Task: estimate the HSE result for substitutional Al on an Zn site near the amorphous Al2O3/amorphous InGaZn4O7 interface (2.3 angstroms inside the InGaZn4O7 (amorphous) from interface 1) (remark: one site in one model; shallow levels aren't counted).
Answer: charge state stable throughout the band gap of amorphous InGaZn4O7 1 e

Task: estimate the HSE result for V_O with H and F added, near the amorphous HfO2/amorphous InGaZn4O7 interface (0.6 angstroms inside the InGaZn4O7 (amorphous) from interface 1) (remark: one site in one model; shallow levels aren't counted).
Answer: charge state stable throughout the band gap of amorphous InGaZn4O7 2 e